Calculations on SnPt2Te6 (tin platinum telluride) in P-3m1 (-1.6% uniaxial strain along [0001]) with optB88-vdW yield a DOS within ~0.2 eV of E_F of 0.479 states/eV per atom, a strain energy E_s of 0.776 meV per atom and a σ (uniaxial, tension positive) of -0.554 GPa.
Calculations on ZnTe in P63/mmc with GGA-PBE yield a DOS within ~0.2 eV of E_F of 0.290 states/eV per atom and a mean Fermi speed of 5.115 10⁵ m/s.
With r²SCAN, we obtain for C3Si6Sn in Cm (at 3 GPa) a DOS within ~0.2 eV of E_F of 0.192 states/eV per atom.
With r2SCAN+SOC, we obtain for Sn7C (tin carbide) in Amm2 a DOS within ~0.2 eV of E_F of 0.232 states/eV per atom.
Calculations on SnIn2Se4 (tin indium selenide) in I-4m2 with GGA-PBEsol yield a DOS within ~0.2 eV of E_F of 0.255 states/eV per atom.
With GGA-PBE, we obtain for A15 Mo3Ga in Pm-3n a DOS within ~0.2 eV of E_F of 0.450 states/eV per atom.
With DFT-LDA, we obtain for the Au-Pd compound Au5Pd in R32 a DOS within ~0.2 eV of E_F of 0.315 states/eV per atom.
With GGA-PBEsol, we obtain for PbGe7 (lead germanide) in Pmm2 (+1.5% shear strain between [100] and [010]) a DOS within ~0.2 eV of E_F of 0.080 states/eV per atom, a strain energy E_s of 0.449 meV per atom and a shearing stress (τ) of 0.387 GPa.
With GGA-PBE, we obtain for CHf2N3Ti2 in Pmm2 (-1.5% biaxial strain in the (010) plane) a DOS within ~0.2 eV of E_F of 0.366 states/eV per atom, a strain energy E_s of 9.576 meV per atom and an average in-plane stress (σ_xx + σ_yy)/2 (tensile > 0) of -9.629 GPa.
With DFT-LDA, we obtain for litharge-type tin(II) oxide (-2% biaxial strain in the (001) plane) a DOS within ~0.2 eV of E_F of 0.087 states/eV per atom, a strain energy E_s of 8.468 meV per atom and an average in-plane stress (σ_xx + σ_yy)/2 (tensile > 0) of -4.006 GPa.
With GGA-PBEsol, we obtain for the Co-Fe compound CoFe in R-3m (remark: doubtful) a DOS within ~0.2 eV of E_F of 1.110 states/eV per atom and an electron spin polarization in an energy window around E_F of -54.58 %.
Calculations on Li2Zn2AlSb in R3m (+1% uniaxial strain along [0001]) with rev-vdW-DF2 yield a DOS within ~0.2 eV of E_F of 0.270 states/eV per atom.
Calculations on the Cu-In compound CuIn2 in Fm-3m (on the lattice of AuIn2) with AM05 yield a DOS within ~0.2 eV of E_F of 0.379 states/eV per atom and a mean Fermi speed of 12.09 10⁵ m/s.
With GGA-PBEsol, we obtain for AsNi2P in C2/m (+1.6% biaxial strain in the (100) plane) a DOS within ~0.2 eV of E_F of 0.475 states/eV per atom, a strain energy E_s of 5.565 meV per atom and an average in-plane stress (σ_xx + σ_yy)/2 (tensile > 0) of 4.206 GPa.
With r2SCAN+D3(BJ), we obtain for AsBBiIn in R3m a DOS within ~0.2 eV of E_F of 0.353 states/eV per atom and a mean Fermi speed of 9.092 10⁵ m/s.
Calculations on IrAg in P-6m2 (on the lattice of CoAg) with SCAN yield a DOS within ~0.2 eV of E_F of 1.082 states/eV per atom and a largest atomic spin magnetic moment of 0.001 Bohr magnetons.